Calculated properties

G0W0@ωB97X-D3(BJ)//ωB97X-D3(BJ) gives gaseous LaH(NMe2)2 (name: bis(dimethylamido)hydridolanthanum) (remark: not checked against measurements) a vertical ionization energy from occupied level 13 (counted from the HOMO, degenerate levels as one) of 24.9 eV and a vertical ionization energy from occupied level 14 (counted from the HOMO, degenerate levels as one) of 27.0 eV.
G0W0@ωB97X-D3(BJ)//ωB97X-D3(BJ) gives gaseous FeCpH (name: (cyclopentadienyl)hydridoiron) (remark: not checked against measurements) a vertical ionization energy from occupied level 13 (counted from the HOMO, degenerate levels as one) of 14.2 eV, a vertical ionization energy from occupied level 14 (counted from the HOMO, degenerate levels as one) of 14.2 eV, a vertical ionization energy from occupied level 15 (counted from the HOMO, degenerate levels as one) of 17.9 eV, a vertical ionization energy from occupied level 16 (counted from the HOMO, degenerate levels as one) of 18.3 eV, a vertical ionization energy from occupied level 17 (counted from the HOMO, degenerate levels as one) of 22.9 eV and a vertical ionization energy from occupied level 18 (counted from the HOMO, degenerate levels as one) of 27.4 eV.
G0W0@ωB97X-D3(BJ)//ωB97X-D3(BJ) predicts that gaseous Ni(MeCp)2 (name: bis(methylcyclopentadienyl)nickel) (remark: not checked against measurements) has a vertical ionization energy from occupied level 13 (counted from the HOMO, degenerate levels as one) of 12.3 eV, a vertical ionization energy from occupied level 14 (counted from the HOMO, degenerate levels as one) of 12.5 eV, a vertical ionization energy from occupied level 15 (counted from the HOMO, degenerate levels as one) of 12.6 eV, a vertical ionization energy from occupied level 16 (counted from the HOMO, degenerate levels as one) of 12.6 eV, a vertical ionization energy from occupied level 17 (counted from the HOMO, degenerate levels as one) of 13.3 eV and a vertical ionization energy from occupied level 18 (counted from the HOMO, degenerate levels as one) of 13.4 eV.
G0W0@ωB97X-D3(BJ)//ωB97X-D3(BJ) predicts that gaseous WO2(OH)(OtBu) (name: (tert-butoxo)(hydroxo)dioxotungsten) (remark: not checked against measurements) has a vertical ionization energy from occupied level 13 (counted from the HOMO, degenerate levels as one) of 16.1 eV, a vertical ionization energy from occupied level 14 (counted from the HOMO, degenerate levels as one) of 16.8 eV, a vertical ionization energy from occupied level 15 (counted from the HOMO, degenerate levels as one) of 18.0 eV, a vertical ionization energy from occupied level 16 (counted from the HOMO, degenerate levels as one) of 19.2 eV, a vertical ionization energy from occupied level 17 (counted from the HOMO, degenerate levels as one) of 23.0 eV and a vertical ionization energy from occupied level 18 (counted from the HOMO, degenerate levels as one) of 25.5 eV.